- monoclinic CuGaW2O8 in No. 3, +1.5% shear strain between [001] and [010]: RPBE calculated band gap 0.53 eV